When Be_Ru substitutional defect in amorphous Ru₅₀Ta₅₀ (mean across local environments, one per site) is calculated with r2SCAN meta-GGA (remark: not checked against measurements; a learned potential made the glass; only 2 sites gave a value), the substitution energy relative to bulk Be and bulk Ru is -0.12 eV. We ran BEEF-vdW on rescaled rev-vdW-DF2 geometries on Sc substituting for one Ta atom at a depth of 4.2 Å in Si-terminated TaSi₂(101̄2) (remark: the same calculation in rev-vdW-DF2 missed its lab check on pure metals) and found that its Sc-for-Ta substitution energy vs. solid scandium and tantalum is 0.48 eV. When Si-terminated tetragonal WSi₂(112) with one W atom 3.1 Å below the surface replaced by Rh is calculated with RPBE on rescaled rev-vdW-DF2 geometries (remark: the same calculation in rev-vdW-DF2 missed its lab check on pure metals), the Rh-for-W substitution energy vs. solid rhodium and tungsten is -0.27 eV and the segregation energy ΔE_seg referenced to a like site 5.1 Å beneath the surface (negative values favour this site) is -0.32 eV. We ran rev-vdW-DF2 on substitutional Rh at a top-layer Si site of the Si/Ti-terminated TiSi(210) surface (b shortest, a longest axis (b < c < a)) (remark: this method missed its lab check on pure metals) and found that its Rh-for-Si substitution energy vs. solid rhodium and silicon is 1.06 eV and its segregation energy ΔE_seg referenced to a like site 5.0 Å beneath the surface (negative values favour this site) is 0.10 eV. We ran r2SCAN+rVV10 on rescaled rev-vdW-DF2 geometries on Br substituted for one Si atom 5.1 Å below the Si-terminated C49-TiSi₂(021) surface (cell axes ordered a < c < b) (remark: the same calculation in rev-vdW-DF2 missed its lab check on pure metals; the real surface would probably be partly covered by its own adatoms) and found that its substitution energy ΔE_sub (Br source: HBr gas minus 0.5 H₂, Si sink: solid Si) is 2.93 eV. We ran RPBE on r2SCAN geometries on Bi_W substitutional defect in amorphous W₃₆Si₁₄N₅₀ (mean across local environments, one per site) (remark: not checked against measurements; a learned potential made the glass) and found that its substitution energy relative to bulk Bi and bulk W is 2.56 eV. We ran PBEsol on r2SCAN geometries on Pt_Ta substitutional defect in amorphous Ta₄₀W₃₅Si₂₅ (mean across local environments, one per site) (remark: not checked against measurements; a learned potential made the glass; only 2 sites gave a value) and found that its substitution energy relative to bulk Pt and bulk Ta is -0.20 eV. We ran RPBE on rescaled rev-vdW-DF2 geometries on Ir in place of one Rh atom 3.7 Å below the Rh(100) surface (remark: the same calculation in rev-vdW-DF2 missed its lab check on pure metals) and found that its Ir-for-Rh substitution energy vs. solid iridium and rhodium is -0.06 eV.